Simulation summary

tetragonal Au1 Ca1 Ga3 [No. 107]; PET-OMat-S (machine-learned potential); G_H 16.70 GPa; Young's modulus E in the Hill approximation 45.63 GPa; elastic tensor component C11 64.74 GPa; elastic tensor component C12 41.70 GPa; elastic tensor component C13 61.33 GPa; elastic tensor component C33 100.8 GPa